O vacancy near the interface between monoclinic HfO₂(001) and amorphous SiO₂, HfO₂ on top, interface 1 + 1.5 Å into m-HfO₂, 3 hafnium neighbours | HSE06 (remark: one site in one model; one charge is only metastable; this method missed its lab check) | vertical level above valence band of monoclinic HfO2 (charge -2 to -1): 4.91 eV | relaxation energy after the vertical transition (charge -2 to -1): 0.98 eV | mass-weighted displacement ΔQ between the charge states (-1/-2): 6.2 amu^½ Å